Compound & Case & Functional & Remark & Result \\
\hline
CHOH* → CH* + OH* reaction on silicon-terminated MnP-type RhSi(011) (axes b < a < c) & - & r²SCAN+rVV10//rev-vdW-DF2 & the same calculation in rev-vdW-DF2 missed its lab check & activation barrier from the adsorbed reactant 0.49 eV \\
dissociation step *HCOOH → *HCO + *OH on the (110) facet of Mo & - & optB88-vdW//rev-vdW-DF2 & the same calculation in rev-vdW-DF2 missed its lab check & activation barrier from the adsorbed reactant 0.22 eV; energy of the transition state relative to the gas-phase reactant -1.50 eV \\
reaction Ru(C6H6)* → Ru(cyclo[CCHCHCHCHCH])* + H* on Ru(0001) & - & r²SCAN+rVV10//rev-vdW-DF2 & the same calculation in rev-vdW-DF2 missed its lab check & activation barrier from the adsorbed reactant 1.17 eV \\
H2(ads) → 2 H(ads) on Rh(211) with 15.0 preadsorbed H atoms per nm² & simulation cell of 1.07 nm² in the surface plane & RPBE//rev-vdW-DF2 & a pose with a barely broken bond is lower; an adsorbed state may be short-lived; only a state on top of the layer, and a chemisorbed one may have been missed; it may split as it lands; getting through the layer probably has a higher barrier & activation barrier from the adsorbed reactant 0.16 eV \\